MgZnO2 (Cmmm, no. 65); DFT-LDA; volume 12.1 Å³ per atom
PtNi2Al3 (Cmmm); SevenNet-0 (machine-learned potential); volume 13.0 Å³ per atom